compound & symmetry & system & theory & remark & result & measured \\
\hline
Ca$_2$OTe & I$\bar{4}$2d & fixed Cd$_2$OTe cell & PBEsol & - & calculated minimum direct band gap 2.352 eV & - \\
AlGa$_3$P$_4$ & P$\bar{4}$m2 & +1.5% (001) biaxial strain & HSE06 & - & calculated minimum direct band gap 2.123 eV & - \\
beta-KrF$_2$ & - & - & HSE06 & - & calculated minimum direct band gap 5.059 eV & - \\
AlAgS$_2$ & P4$_2$/m & fixed AgAlSe$_2$ cell & PBEsol+D3(BJ) & doubtful: it relaxed to a cell whose proportions differ from the given one's by over 8% & calculated minimum direct band gap 3.216 eV & unstrained AlAgS2 (chalcopyrite, I-42d): band gap = 3.13 eV \\
Rb2LiAlF6 & P-3m1 & -1% biaxial strain in the (11-20) plane & HSE06 & - & calculated minimum direct band gap 9.225 eV; strain energy per atom 0.634 meV atom⁻¹; mean in-plane stress σ$_∥$ (positive = tensile) -0.681 GPa & - \\
SrSWO$_6$ & P3 & - & rMS-RPBEl & - & calculated minimum direct band gap 3.369 eV & - \\
LiLaTe2 & P3m1 & - & HSE06 & - & calculated minimum direct band gap 2.767 eV; orientationally averaged effective hole mass (harmonic average) 0.486 m_e & - \\
Cu2Au2SnPbO4 & C2 & - & HSE06 & - & calculated minimum direct band gap 1.907 eV; orientationally averaged effective hole mass (harmonic average) 0.728 m_e & - \\
Ca2Ti2SnSiO10 & C2 & +1.5% biaxial strain in the (010) plane & HSE06 & - & calculated minimum direct band gap 4.432 eV; strain energy per atom 3.291 meV atom⁻¹; mean in-plane stress σ$_∥$ (positive = tensile) 2.756 GPa & - \\
Ag$_3$PO$_4$ & I$\bar{4}$2m & - & MS2 & doubtful: the gap is so narrow that the bands may be crossed or inverted & calculated minimum direct band gap 0.711 eV & - \\
PbSb2O6-type CaSb2O6 & P-31m & -4.5% biaxial strain in the (0001) plane & HSE06@PBE & - & calculated minimum direct band gap 5.568 eV & - \\
MgZn4Se4Te & Imm2 & on the lattice of CdZn4Se4Te & LDA & - & calculated minimum direct band gap 0.882 eV & - \\
SnRaLiNaSe$_4$ & I$\bar{4}$ & +3.6% uniaxial strain parallel to [001] & HSE06 & - & calculated minimum direct band gap 2.996 eV & - \\
ScAsO$_4$ & I4$_1$/a & - & HSE06 & - & calculated minimum direct band gap 5.899 eV & - \\
AlSr$_2$AsO$_6$ & Fm$\bar{3}$m & +2% uniaxial strain parallel to [111] & PBEsol & doubtful: two programs disagree under PBEsol & calculated minimum direct band gap 1.191 eV & - \\
Ac$_3$O$_4$Br & P4/mmm & - & HSE06 & - & calculated minimum direct band gap 3.791 eV & - \\